DFT-r2SCAN gives Zn₂Ag₂F₇ (Fd-3m) a computed whole band gap of the insulating spin of 3.10 eV.